Within HSE06, the sodium barium niobium oxide NaBa3NbO6 in R-3c is found to have a theoretical widest band gap in the vicinity of the Fermi level of 4.654 eV and a theoretical HOMO-LUMO energy gap ΔE_HL of 4.654 eV.
The (100) facet of nickel gallium antimonide Ni5Ga2Sb in I4/mmm (film thickness 5.6 Å) was studied in r²SCAN, where its density of states within about 0.2 eV of the Fermi energy equals 0.694 states/eV per atom.